## amorphous mixed oxide of indium, gallium and zinc in the atomic proportions 1:3:2, Zn atom (bonded to 5 O; 3.94 Å from the defect) at an O vacancy holding one H (charge +1; as H on metal; the missing O was bonded to 3 Ga; nearest metals Ga at 1.7 Å, Ga at 1.9 Å, Ga at 2.0 Å, Zn at 3.5 Å and Zn at 3.5 Å)
LAK on r²SCAN geometries results
remark: such values missed their lab check; a learned potential made the glass
⁶⁷Zn C_Q: -12.1 MHz

## amorphous form of InGaZnO4, Zn atom (bonded to 4 O; 3.58 Å from the defect) at an O vacancy (charge +2; the missing O was bonded to 1 In, 1 Ga and 2 Zn; nearest metals Ga at 2.0 Å, Zn at 2.1 Å, Zn at 2.2 Å, In at 2.4 Å and Ga at 3.5 Å)
HSE06 on r²SCAN geometries results
remark: such values missed their lab check; a learned potential made the glass
⁶⁷Zn C_Q: 33.8 MHz

## amorphous mixed oxide of indium, gallium and zinc in the atomic proportions 2:1:1, Zn atom (bonded to 4 O at 1.97 to 2.01 Å), defect-free, quenched sample 5
r²SCAN results
remark: such values missed their lab check; a learned potential made the glass
⁶⁷Zn C_Q: -9.7 MHz
ηQ: 0.56

## amorphous mixed oxide of indium, gallium and zinc in the atomic proportions 3:1:2, Zn atom (bonded to 4 O at 1.93 to 2.12 Å), defect-free, quenched sample 5
HSE06 on r²SCAN geometries results
remark: such values missed their lab check; a learned potential made the glass
⁶⁷Zn C_Q: -22.9 MHz